DFT results

DD-RSH-CAM predicts that an O vacancy (V_O) in Ba2ZnMoO6 in Fm-3m (remark: further charges may be stable) has a (1+/2+) CTL above the VBM of 3.54 eV and a (1+/2+) CTL below the CBM of 0.96 eV.

DFT-HSE06 gives the (10-14) face of SbSiTe3 in R-3 (outermost layer Te, subsurface Te, Sb and Si, from the bulk band edges) an electron affinity (EA) of 4.0 eV.

DD-RSH-CAM predicts that N substituting for Se (N_Se) in BaYCuTe2Se in Cmcm has a (1-/0) CTL above the VBM of 0.03 eV and a (1-/0) CTL below the CBM of 1.47 eV.

DFT-r2SCAN predicts that a neutral Sn vacancy (V_Sn) in SrNiRhSn2 in P4/nmm (Wyck. 2b, frac. coords. 0.75 0.25 0.5, Sn-rich environment) has an E_form of 2.1 eV.